| crystal | space group | case | theory | remark | result |
|---|---|---|---|---|---|
| rhombohedral Cd2Sn2S3Se | No. 160 | - | PET-OMAD-S (machine-learned potential) | without LO-TO splitting | highest-frequency Γ mode without LO–TO splitting 234 cm⁻¹ |
| Ta5W3 | P4/mmm | - | rMS-RPBEl | - | DOS near E_F (about ±0.2 eV) 0.878 states/eV per atom |
| tetragonal silver lanthanum molybdate | No. 82 | - | r2SCAN | - | a 5.372 Å; unit-cell parameter c 11.59 Å; density 5.628 g/cm^3; mean nearest-neighbour distance 1.900 Å; shortest Ag–neighbor distance in the first coordination shell 2.533 Å; longest Ag–X distance (X = first-shell neighbor) 2.604 Å |
| monoclinic BaGa | No. 12 | - | r2SCAN | - | atomic volume 39.3 A^3/atom |
| tetragonal Li6S2Se | No. 139 | +1.5% (001) biaxial strain | MN12-SX | - | theoretical E_gap 3.96 eV |
| orthorhombic ordered Zn0.5Hg0.5S | No. 31 | - | HSE06 | - | formation energy from the elements -0.55 eV/atom |
| tetragonal NaLi2N | No. 119 | - | CAM-B3LYP | - | theoretical E_gap 3.55 eV |
| orthorhombic V4CN3 | No. 35 | - | PBEsol+DMFT | - | theoretical E_gap 0.00 eV |
| trigonal NiCu3Mg2 | No. 164 | - | PET-OMat-S (machine-learned potential) | - | formation energy from the elements 0.13 eV/atom |
| tetragonal LiMnSb | No. 129 | - | AM05 | not the ground state | magnetization M 1.30 Bohr magnetons per atom |
| rhombohedral CsGaC2S6 | No. 148 | - | PBEsol | - | Debye temperature from elastic constants 232.0 K |
| rhombohedral Ta2VFe3 | No. 166 | - | r2SCAN | doubtful | DOS near E_F (about ±0.4 eV) 0.819 states/eV per atom; spin polarization near the Fermi level 15.49 %; largest single-site spin moment (m_max) 2.297 μB |